First-principles data

With rev-vdW-DF2, we obtain for the sublimation Pb2(hmds)2(OiPr)2(s) → Pb2(hmds)2(OiPr)2(g) (molecular solid crystallizing in P-1, primitive cell containing 1 formula unit) (remark: this method missed its lab check on differences between like compounds) a zero-point energy change on sublimation of -1.3 kJ/mol.
Calculations on an O vacancy near the interface of Al2O3 on In-terminated InP(001) (2.5 Å into the amorphous Al2O3 from interface 1, the upper cation-terminated (001) face of InP against Al2O3, total charge +1, reaction: H in the O vacancy → the vacancy + H on a nearby anion) with HSE06 + transition-state theory with a kT/h prefactor (remark: one path at one site in one model; not checked against measurements) yield a log10(kf/s⁻¹) with zero-point energy correction at 125 °C of -6.6, a log10(kf/s⁻¹) with zero-point energy correction at 400 °C of 1.6, a log10 of the backward rate constant in s⁻¹, including ZPE correction, at 125 °C of 10.0 and a log10 of the backward rate constant in s⁻¹, including ZPE correction, at 400 °C of 11.4.
Calculations on Ge–Si bond cleavage in Ge(OH)3-SiH3 (SiGe cluster model) by OH⁻ and N(CH3)4⁺ in aqueous solution (with 3 extra water molecules treated explicitly, 1 mol L⁻¹ preassembled etchant, via an associative pathway) with PBE0-D3(BJ)/SMD//B3LYP-D4 (remark: this method missed its lab check) yield a Gibbs free energy of the product complex relative to the separated reactants at 25 °C of -19.2 kJ/mol.
Calculations on a nearest-neighbor F_O–Ca_Hf pair in monoclinic hafnium oxide [No. 14] (charge 0, spin 1/2, on the O site with 3 Hf at a mean 2.08 Å, about C1 symmetry, nucleus: Ca with 1 F at 2.23 Å and 6 O at 2.25 to 2.38 Å, part of the defect, 2.35 Å from the atom with the most spin) with PBEsol on HSE06 geometries (remark: this charge is never the stable one; the isotropic part lacks core polarization) yield a ⁴³Ca Fermi-contact hyperfine constant of -8.06 MHz and an anisotropic ⁴³Ca hyperfine constant b (A∥ = a + 2b) of -2.59 MHz.
With rev-vdW-DF2//r2SCAN+rVV10, we obtain for (111)-oriented bixbyite Y2O3 fluorinated to 3.1 bridging F per nm² and then covered with 0.5 adsorbed HF per nm² (1.94 nm² supercell) a vacuum level shift relative to the unmodified surface, referenced to the electrostatic potential deep in the slab of -0.29 eV.
With rev-vdW-DF2, we obtain for the reaction MoCp(CO)2(NO)* → MoCp(CO)(NO)* + CO* on Mo(110) precovered with 9.1 CO per nm² (1.75 nm² cell) (remark: this method missed its lab check on clean surfaces' barriers; the barrier may be too high, as the path starts above the reactants' lowest state) a transition-state energy relative to that on the clean surface, both referenced to the gas phase of 2.04 eV.
With HSE06 (relaxed in HSE06), we obtain for substitutional F on the O site in amorphous In-Zn-O (In:Zn = 1:2) (remark: a learned potential made the glass; not checked against measurements; some of the neutral vacancies are shallow in r2SCAN, and may ionise in a larger cell) a standard deviation over sites of the Fermi level, counted upwards from the conduction band minimum, at which the ion takes two electrons and parts into a neutral O vacancy and a distant ion (charge +1) of 0.24 eV.
Calculations on near-interface N_O in an a-HfO2/a-InGaZn4O7 stack (layer: amorphous HfO2, distance from interface 2: 2.8 Å, bonded atoms: 3 Hf + 1 Zn) with HSE06 (remark: one site in one model; includes a wider rearrangement of the stack; not converged with the cell's size; this method missed its lab check) yield an effective correlation energy U for defect charge q = +4 of 0.26 eV, an effective correlation energy U for defect charge q = +3 of -0.63 eV, an effective correlation energy U for defect charge q = +2 of 0.42 eV, an effective correlation energy U for defect charge q = +1 of 0.53 eV and an effective correlation energy U for defect charge q = 0 of -0.72 eV.
With r2SCAN+rVV10, we obtain for ZrSSe over SnSe2 (S, Zr and Se planes from the bottom up) under AbC AcB-to-AbC BaC sliding (stacking order: bottom → top, anions: uppercase, in-plane lattices: strained to match) (remark: not checked against measurements) a binding energy between the layers in the AbC BaC stacking of 16.31 meV/Å², a sliding energy barrier from AbC BaC stacking of 19.63 meV per unit cell, an area-normalised sliding barrier from the AbC BaC stacking of 1.593 meV/Å², a sliding energy barrier from AbC AcB stacking of 8.30 meV per unit cell and a peak shear stress τ_max, sliding from the AbC BaC stacking of 335 MPa.
With PBEsol, we obtain for diffusion of the pair of substitutional S and a vacancy on Al sites along the (211) twin boundary in θ-CuAl2 (remark: not checked against measurements; a lower path may exist) an Em along [01-1] of 0.69 eV, an Ea for in-plane migration perpendicular to [01-1] of 0.69 eV, a minimum migration barrier over directions, relative to the bulk value of -0.17 eV and a migration barrier in the easiest direction minus the bulk's, plus the segregation energy of -0.74 eV.
Calculations on the reaction IrCp(CO)* → Ir(CO)* + (Cp)* on Ir(100) with rev-vdW-DF2 (remark: this method missed its lab check; an adsorbate's ring lies on the surface, and has nearly left its metal) yield an activation energy from the adsorbed reactant of 0.96 eV.
With r2SCAN, we obtain for an O atom (bonded to 3 In and 1 Ga; 3.28 Å from the defect) at an O vacancy (charge +2; the missing O was bonded to 2 In and 1 Zn; nearest metals Zn at 2.2 Å, In at 2.3 Å, In at 2.9 Å, Ga at 3.0 Å and In at 3.6 Å) in amorphous mixed oxide of indium, gallium and zinc in the atomic proportions 10:1:1 (remark: not checked against measurements; a learned potential made the glass; without the cell's charged background, about 0.2 eV higher per unit of positive charge; with the core hole its sign may differ) an O 1s binding energy shift without final-state effects, relative to the O average in the defect-free film of -0.10 eV and a defect-induced initial-state shift in the O 1s binding energy of the same atom of -0.04 eV.